Simulation summary

| crystal | space group | system | method | remark | result |
|---|---|---|---|---|---|
| monoclinic HfO2 | P21/c | vacancy of Hf, charge -3, spin 1/2, about C1 symmetry, nucleus: Hf with 7 O at 1.91 to 2.30 Å, 2.09 Å from the atom with the most spin | PBEsol on HSE06 geometries | this charge is never the stable one | net spin on the atom (in its Voronoi cell) -0.009 electrons |
| diamond cubic Si | - | complex formed by a vacancy and F in an interstitial position, charge 0, spin 1/2, about Cs symmetry, nucleus: Si with 3 Si at 2.32 to 2.33 Å, with the most spin | DD-PBE0 on HSE06 geometries | - | net spin on the atom (in its Voronoi cell) 0.503 electrons |
| zinc-blende GaP | F-43m | vacancy of Ga next to a vacancy of P, charge -3, spin 1/2, about Cs symmetry, nucleus: Ga with 4 P at 2.35 to 2.37 Å, 3.98 Å from the atom with the most spin | DD-PBE0 on HSE06 geometries | - | net spin on the atom (in its Voronoi cell) 0.025 electrons |
| alpha-quartz SiO₂ | - | P on the Si site, charge 0, spin 1/2, about C2 symmetry, nucleus: Si with 4 O at 1.60 to 1.62 Å, 4.5 Å from the atom with the most spin, mean of 2 alike | r²SCAN on HSE06 geometries | this charge is never the stable one | net spin on the atom (in its Voronoi cell) 0.000 electrons |
| alpha-Al₂O₃ | R-3c | Fe on the Al site, charge -2, spin 3/2, about C3 symmetry, nucleus: Fe with 6 O at 2.02 to 2.29 Å, part of the defect and with the most spin | r²SCAN on HSE06 geometries | - | net spin on the atom (in its Voronoi cell) 2.793 electrons |
| 4H-SiC | P6₃mc | carbon divacancy, 4H polytype, charge +1, spin 1/2, on the hexagonal site of C and the quasi-cubic site of C, about Cs symmetry, nucleus: Si with 2 C at 2.02 to 2.03 Å and 3 Si at 2.38 to 2.64 Å, 2.62 Å from the atom with the most spin | DD-PBE0 on HSE06 geometries | - | net spin on the atom (in its Voronoi cell) 0.103 electrons |
| beta-Si₃N₄ | P6₃/m | Fe in an interstitial position, charge 0, spin 1, about S6 symmetry, nucleus: Si with 4 N at 1.73 to 1.75 Å, 2.77 Å from the atom with the most spin, mean of 6 alike | DD-PBE0 on HSE06 geometries | - | net spin on the atom (in its Voronoi cell) -0.017 electrons |
| zinc blende GaAs | F-43m | F on the As site, charge +1, spin 1/2, about Cs symmetry, nucleus: Ga with 4 As at 2.45 to 2.46 Å, 4.04 Å from the atom with the most spin, mean of 2 alike | PBEsol on HSE06 geometries | this charge is never the stable one | net spin on the atom (in its Voronoi cell) 0.021 electrons |
| zinc blende Si₀.₅Ge₀.₅ | - | Si self-interstitial, an ordered alloy, charge -1, spin 1/2, about C1 symmetry, nucleus: Ge with 2 Ge at 2.39 to 2.59 Å and 2 Si at 2.53 to 2.55 Å, part of the defect and with the most spin | HSE06 | the state is in doubt; probably depends on the cell's size | net spin on the atom (in its Voronoi cell) 0.152 electrons; net s spin on the atom (in its PAW sphere) 0.002 electrons; net p spin on the atom (in its PAW sphere) 0.082 electrons |
| anatase TiO2 | I41/amd | Cu on Ti's site, charge -2, spin 1/2, about C2v symmetry, nucleus: Cu with 6 O at 1.95 to 2.32 Å, part of the defect and with the most spin | HSE06 | - | net spin on the atom (in its Voronoi cell) 0.785 electrons; net s spin on the atom (in its PAW sphere) 0.007 electrons; net p spin on the atom (in its PAW sphere) -0.001 electrons; net d spin on the atom (in its PAW sphere) 0.785 electrons |
| HfSiO₄ | I4₁/amd | Hf vacancy, charge -1, spin 1/2, about C1 symmetry, nucleus: Hf with 8 O at 1.97 to 2.36 Å, 2.36 Å from the atom with the most spin | r²SCAN on HSE06 geometries | this charge is never the stable one | net spin on the atom (in its Voronoi cell) -0.009 electrons |
| wurtzite GaN | - | Fe in an interstitial position, charge +1, spin 3/2, about C3v symmetry, nucleus: Fe with 3 N at 2.11 Å and 6 Ga at 2.29 to 2.53 Å, part of the defect and with the most spin | HSE06 | - | net spin on the atom (in its Voronoi cell) 2.775 electrons; net s spin on the atom (in its PAW sphere) 0.014 electrons; net p spin on the atom (in its PAW sphere) 0.025 electrons; net d spin on the atom (in its PAW sphere) 2.692 electrons |